First-principles data

r2SCAN+rVV10 predicts that Hf0.5Zr0.5O2:(La,V) in the polar Pca2₁ phase, on 9.38% and 9.38% of cation sites respectively (stress-free, one quasi-random Hf13Zr13La3V3O64 cell) (remark: the polar phase is strongly distorted) has a mean Born dynamical charge of La of 4.34 e, a mean Born dynamical charge of Hf of 5.32 e, a mean Born dynamical charge of Zr of 5.40 e, a mean Born dynamical charge of V of 5.23 e and a mean Born dynamical charge of O of -2.63 e.